Formula  Symmetry  Method  Result
cubic AgCr4SnSe8  F-43m, cubic  r2SCAN meta-GGA  Ag root mean square displacement (1D RMSD) at 0 K 0.046 angstrom; Cr root mean square displacement (1D RMSD) at 0 K 0.044 angstrom; Sn root mean square displacement (1D RMSD) at 0 K 0.039 angstrom; Se root mean square displacement (1D RMSD) at 0 K 0.042 angstrom
3R-tungsten(IV) sulfide  -  r2SCAN+rVV10  W root mean square displacement (1D RMSD) at 0 K 0.027 angstrom; S root mean square displacement (1D RMSD) at 0 K 0.043 angstrom
trigonal caesium hexafluoroplatinate(IV)  P-3m1, trigonal  r2SCAN meta-GGA  Cs root mean square displacement (1D RMSD) at 0 K 0.047 angstrom; Pt root mean square displacement (1D RMSD) at 0 K 0.035 angstrom; F root mean square displacement (1D RMSD) at 0 K 0.070 angstrom
Zr5GaSn3  P63/mcm  r2SCAN meta-GGA  Zr root mean square displacement (1D RMSD) at 0 K 0.037 angstrom; Ga root mean square displacement (1D RMSD) at 0 K 0.040 angstrom; Sn root mean square displacement (1D RMSD) at 0 K 0.035 angstrom
hexagonal BaGe3  P6_3/mmc, hexagonal  r2SCAN meta-GGA  Ba root mean square displacement (1D RMSD) at 0 K 0.042 angstrom; Ge root mean square displacement (1D RMSD) at 0 K 0.049 angstrom
cubic ordered Hf0.125Ti0.875N  Fm-3m, cubic  r2SCAN meta-GGA  Hf root mean square displacement (1D RMSD) at 0 K 0.026 angstrom; Ti root mean square displacement (1D RMSD) at 0 K 0.040 angstrom; N root mean square displacement (1D RMSD) at 0 K 0.049 angstrom
CsI3  Pnma  r2SCAN+rVV10  Cs root mean square displacement (1D RMSD) at 0 K 0.055 angstrom; I root mean square displacement (1D RMSD) at 0 K 0.053 angstrom
tetragonal Ti3Si  P4_2/n, tetragonal  r2SCAN meta-GGA  Ti root mean square displacement (1D RMSD) at 0 K 0.044 angstrom; Si root mean square displacement (1D RMSD) at 0 K 0.046 angstrom